First-principles data

Hg7Mo (space group Fm-3m, cubic) | PET-OMat-S (machine-learned potential) | polycrystalline P-wave velocity 2.664 km s⁻¹ | polycrystalline transverse sound velocity 1.087 km s⁻¹ | Debye temperature ΘD from the average sound velocity 130.6 K